Computed values

Task: estimate the r²SCAN result for B-type dysprosium oxide.
Answer: ΔHf -3.9 eV/atom
Experimentally, Dy2O3 (Ia-3) has a formation enthalpy of -445.2 kcal/mol (298 K).